First-principles data

Q: What does DFT-PBE give for the (010) surface of Bi3SbSeTe5 [Cm] (4.3 Å film)?
A: The calculated band gap is 1.48 eV.

Task: estimate the PET-OMat-S (machine-learned potential) result for Ga substituting for Si (site 2 of 2) in MoSiC2 [P3m1] (1 in 8).
Answer: substitution energy 1.52 eV

Q: What does DFT-PBEsol give for rhombohedral AlGa2ScO6 [R3, #146]?
A: The elastic constant C44 is 89.14 GPa, the highest zone-centre vibration of the computed cell is 674.9 cm⁻¹, the Poisson's ratio (Hill average) is 0.303, the longitudinal speed of sound in a polycrystal is 8.099 km/s, the transverse speed of sound in a polycrystal is 4.302 km/s and the elastic Debye temperature is 666.2 K.

Q: What does DFT-PBEsol give for the (110) face of sphalerite (zinc monosulfide) (13.3 Å thick film)?
A: The surface energy is 0.54 J/m².

Q: What does DFT-PBEsol give for a magnesium dopant on an indium site in pyrochlore indium digermanate (site fraction 1/8)?
A: The substitution energy is -0.80 eV.

Q: What does DFT-r2SCAN give for a neutral potassium vacancy in tetragonal potassium chloropalladite (K2PdCl4) [P4/mmm, #123] (supercell of 28 atoms)?
A: The net spin moment of the cell is 0.999 μB and the largest spin moment on one atom is 0.141 μB.

Q: What does DFT-PBE give for the (001) monoclinic ordered Hf0.5Ti0.5O2 surface [P2/c, #13] (10.1 Å thick film)?
A: The electron affinity is 3.80 eV.

Q: What does BLYP give for tetragonal SnTiSr2O6 [P4/mmm, #123]?
A: The volume is 13.6 Å³ per atom.